First-principles data

Q: What does r2SCAN give for C substituting for O (site 3 of 4) in La4Al3O10 (I4/mmm) (5% C)?
A: The DOS near E_F (about ±0.4 eV) is 0.018 states/eV per atom.

Q: What does HSE06 give for the neutral Ni vacancy in RhNiAuIn (F-43m) (32-atom cell)?
A: The DOS near E_F (about ±0.4 eV) is 0.288 states/eV per atom.

Q: What does AM05 give for La2CoPdC (P4/mmm)?
A: The DOS near E_F (about ±0.4 eV) is 0.571 states/eV per atom.

Q: What does PBEsol give for CoPd7 (Fm-3m)?
A: The DOS near E_F (about ±0.4 eV) is 1.455 states/eV per atom, the spin polarization near E_F is -40.24 % and the largest local magnetic moment (spin contribution) is 2.193 Bohr magnetons.

Task: estimate the rMS-RPBEl result for Pt substituting for Ag in Au5Ag (P-6m2) (1 in 4) (remark: doubtful).
Answer: DOS near E_F (about ±0.4 eV) 0.350 states/eV per atom

Task: estimate the HSE06 result for Sn-site W (next to 6 Te) in ZrSnS2Te2 (P3m1) (1 in 8).
Answer: DOS near E_F (about ±0.4 eV) 0.271 states/eV per atom

Q: What does HSE06 give for a neutral Sn-on-Ti antisite in TiRh2Sn (I4/mmm) (32-atom cell) (remark: doubtful: the average over energy may be far from the value at the Fermi level itself, and can even change the other way)?
A: The DOS near E_F (about ±0.4 eV) is 0.279 states/eV per atom.

Q: What does vdW-DF2 give for TaNi7As2 (I4/mmm)?
A: The DOS near E_F (about ±0.4 eV) is 0.686 states/eV per atom.